When orthorhombic TaMn₂B₄ (tantalum manganese boride) [Immm] is calculated with r²SCAN, the degree of spin polarization of the current is -13 %, the ωp,min over all directions is 3.78 eV, the ωp (maximum over directions) is 4.35 eV, the electron mean free path–resistivity product λρ_0 is 15.7 10⁻¹⁶ Ω m², the resistivity–mean free path product along the most favorable axis is 12.8 10⁻¹⁶ Ω m² and the (ρλ)_max (worst axis) is 17.9 10⁻¹⁶ Ω m².
We ran r²SCAN on FeCu3 [P4/mmm] and found that its degree of spin polarization of the current is 0.0 %, its ωp,min over all directions is 2.87 eV, its ωp (maximum over directions) is 4.59 eV, its electron mean free path–resistivity product λρ_0 is 11.1 10⁻¹⁶ Ω m², its resistivity–mean free path product along the most favorable axis is 8.9 10⁻¹⁶ Ω m² and its (ρλ)_max (worst axis) is 21.5 10⁻¹⁶ Ω m².
We ran r²SCAN on L12 Fe₃Ga and found that its degree of spin polarization of the current is 13 %, its ωp,min over all directions is 3.73 eV, its ωp (maximum over directions) is 3.73 eV, its electron mean free path–resistivity product λρ_0 is 16.3 10⁻¹⁶ Ω m², its resistivity–mean free path product along the most favorable axis is 16.3 10⁻¹⁶ Ω m² and its (ρλ)_max (worst axis) is 16.3 10⁻¹⁶ Ω m².
We ran r²SCAN on tetragonal Fe₂CuGe (iron copper germanide) [P4/mmm] and found that its degree of spin polarization of the current is 0.0 %, its ωp,min over all directions is 3.55 eV, its ωp (maximum over directions) is 4.29 eV, its electron mean free path–resistivity product λρ_0 is 13.3 10⁻¹⁶ Ω m², its resistivity–mean free path product along the most favorable axis is 10.9 10⁻¹⁶ Ω m² and its (ρλ)_max (worst axis) is 15.0 10⁻¹⁶ Ω m².
When Fe3N [C2221] is calculated with r²SCAN, the degree of spin polarization of the current is 0.0 %, the ωp,min over all directions is 2.22 eV, the ωp (maximum over directions) is 2.61 eV, the electron mean free path–resistivity product λρ_0 is 20.8 10⁻¹⁶ Ω m², the resistivity–mean free path product along the most favorable axis is 17.7 10⁻¹⁶ Ω m² and the (ρλ)_max (worst axis) is 24.3 10⁻¹⁶ Ω m².
When TiCo2Ni [P4/mmm] is calculated with r²SCAN, the degree of spin polarization of the current is -40 %, the ωp,min over all directions is 3.92 eV, the ωp (maximum over directions) is 4.09 eV, the electron mean free path–resistivity product λρ_0 is 13.1 10⁻¹⁶ Ω m², the resistivity–mean free path product along the most favorable axis is 11.1 10⁻¹⁶ Ω m² and the (ρλ)_max (worst axis) is 14.4 10⁻¹⁶ Ω m².
We ran r²SCAN on rhombohedral Mn₂Pd₄InSn intermetallic [R3̄m] and found that its degree of spin polarization of the current is 34 %, its ωp,min over all directions is 5.87 eV, its ωp (maximum over directions) is 6.47 eV, its electron mean free path–resistivity product λρ_0 is 10.7 10⁻¹⁶ Ω m², its resistivity–mean free path product along the most favorable axis is 10.1 10⁻¹⁶ Ω m² and its (ρλ)_max (worst axis) is 12.2 10⁻¹⁶ Ω m².
We ran r²SCAN on CaCu5-type ThFe₅ and found that its degree of spin polarization of the current is 10 %, its ωp,min over all directions is 4.03 eV, its ωp (maximum over directions) is 4.10 eV, its electron mean free path–resistivity product λρ_0 is 12.5 10⁻¹⁶ Ω m², its resistivity–mean free path product along the most favorable axis is 11.8 10⁻¹⁶ Ω m² and its (ρλ)_max (worst axis) is 14.2 10⁻¹⁶ Ω m².
When tetragonal LiCoAs (lithium cobalt arsenide) [P4/nmm] is calculated with r²SCAN, the degree of spin polarization of the current is 0.0 %, the ωp,min over all directions is 2.07 eV, the ωp (maximum over directions) is 3.57 eV, the electron mean free path–resistivity product λρ_0 is 17.1 10⁻¹⁶ Ω m², the resistivity–mean free path product along the most favorable axis is 13.2 10⁻¹⁶ Ω m² and the (ρλ)_max (worst axis) is 42.2 10⁻¹⁶ Ω m².
We ran r²SCAN on hexagonal TiFeGe (titanium iron germanide) [P6̄2m] and found that its degree of spin polarization of the current is 0.0 %, its ωp,min over all directions is 1.71 eV, its ωp (maximum over directions) is 2.71 eV, its electron mean free path–resistivity product λρ_0 is 25.5 10⁻¹⁶ Ω m², its resistivity–mean free path product along the most favorable axis is 16.6 10⁻¹⁶ Ω m² and its (ρλ)_max (worst axis) is 35.0 10⁻¹⁶ Ω m².
When antiperovskite Mn₃PdN is calculated with r²SCAN, the degree of spin polarization of the current is 0.0 %, the ωp,min over all directions is 3.06 eV, the ωp (maximum over directions) is 3.06 eV, the electron mean free path–resistivity product λρ_0 is 18.9 10⁻¹⁶ Ω m², the resistivity–mean free path product along the most favorable axis is 18.9 10⁻¹⁶ Ω m² and the (ρλ)_max (worst axis) is 18.9 10⁻¹⁶ Ω m².
When γ′-Fe₃PtN is calculated with r²SCAN, the degree of spin polarization of the current is -27 %, the ωp,min over all directions is 4.00 eV, the ωp (maximum over directions) is 4.00 eV, the electron mean free path–resistivity product λρ_0 is 11.0 10⁻¹⁶ Ω m², the resistivity–mean free path product along the most favorable axis is 11.0 10⁻¹⁶ Ω m² and the (ρλ)_max (worst axis) is 11.0 10⁻¹⁶ Ω m².
When orthorhombic Fe₃Pt₂Al intermetallic [Cmmm] is calculated with r2SCAN+rVV10, the degree of spin polarization of the current is 62 %, the Fermi velocity (RMS average) is 6.39 10⁵ m/s, the ωp,min over all directions is 5.48 eV, the electron mean free path–resistivity product λρ_0 is 11.0 10⁻¹⁶ Ω m², the resistivity–mean free path product along the most favorable axis is 10.1 10⁻¹⁶ Ω m² and the (ρλ)_max (worst axis) is 12.1 10⁻¹⁶ Ω m².
We ran r²SCAN on tetragonal LiMnSe₂ (lithium manganese selenide) [I4₁/amd] and found that its degree of spin polarization of the current is 100 %, its ωp,min over all directions is 1.49 eV, its ωp (maximum over directions) is 4.02 eV, its electron mean free path–resistivity product λρ_0 is 31.2 10⁻¹⁶ Ω m², its resistivity–mean free path product along the most favorable axis is 22.4 10⁻¹⁶ Ω m² and its (ρλ)_max (worst axis) is 142.1 10⁻¹⁶ Ω m².
We ran r²SCAN on hexagonal YNi₅ intermetallic [P6/mmm] and found that its degree of spin polarization of the current is 8 %, its ωp,min over all directions is 4.17 eV, its ωp (maximum over directions) is 4.81 eV, its electron mean free path–resistivity product λρ_0 is 10.6 10⁻¹⁶ Ω m², its resistivity–mean free path product along the most favorable axis is 8.6 10⁻¹⁶ Ω m² and its (ρλ)_max (worst axis) is 12.1 10⁻¹⁶ Ω m².
When orthorhombic ThMn₂AlSi₂ (thorium manganese aluminum silicide) [Cmmm] is calculated with r²SCAN, the degree of spin polarization of the current is 0.0 %, the ωp,min over all directions is 2.38 eV, the ωp (maximum over directions) is 2.95 eV, the electron mean free path–resistivity product λρ_0 is 22.2 10⁻¹⁶ Ω m², the resistivity–mean free path product along the most favorable axis is 19.3 10⁻¹⁶ Ω m² and the (ρλ)_max (worst axis) is 28.2 10⁻¹⁶ Ω m².
When orthorhombic Mo₂MnB₄ (molybdenum manganese boride) [Immm] is calculated with r²SCAN, the degree of spin polarization of the current is 0.0 %, the ωp,min over all directions is 2.73 eV, the ωp (maximum over directions) is 4.25 eV, the electron mean free path–resistivity product λρ_0 is 15.5 10⁻¹⁶ Ω m², the resistivity–mean free path product along the most favorable axis is 9.9 10⁻¹⁶ Ω m² and the (ρλ)_max (worst axis) is 23.6 10⁻¹⁶ Ω m².
We ran r²SCAN on LiZr3Fe8 [P-4m2] and found that its degree of spin polarization of the current is 52 %, its ωp,min over all directions is 2.74 eV, its ωp (maximum over directions) is 2.85 eV, its electron mean free path–resistivity product λρ_0 is 22.2 10⁻¹⁶ Ω m², its resistivity–mean free path product along the most favorable axis is 20.9 10⁻¹⁶ Ω m² and its (ρλ)_max (worst axis) is 25.3 10⁻¹⁶ Ω m².
When TiMnAs [Pnma] is calculated with r²SCAN, the degree of spin polarization of the current is -40 %, the ωp,min over all directions is 1.68 eV, the ωp (maximum over directions) is 1.95 eV, the electron mean free path–resistivity product λρ_0 is 41.8 10⁻¹⁶ Ω m², the resistivity–mean free path product along the most favorable axis is 36.2 10⁻¹⁶ Ω m² and the (ρλ)_max (worst axis) is 51.0 10⁻¹⁶ Ω m².
When tetragonal Fe₂PdGe (iron palladium germanide) [P4/mmm] is calculated with r²SCAN, the degree of spin polarization of the current is 54 %, the ωp,min over all directions is 5.26 eV, the ωp (maximum over directions) is 6.08 eV, the electron mean free path–resistivity product λρ_0 is 9.2 10⁻¹⁶ Ω m², the resistivity–mean free path product along the most favorable axis is 8.6 10⁻¹⁶ Ω m² and the (ρλ)_max (worst axis) is 10.7 10⁻¹⁶ Ω m².